compound & space group & theory & heat of formation [eV/atom] \\
\hline
La$_{47}$Ni$_{15}$ZnC & Cm & r²SCAN & -0.15 \\
Be$_2$GaPN$_4$ & Pc & r²SCAN & -1.03 \\
La$_{15}$Cu$_{16}$GaO$_{48}$ & Cm & r²SCAN+U & -2.19 \\
NaCa$_{15}$Ir$_8$Ta$_8$O$_{48}$ & P1 & r²SCAN & -2.64 \\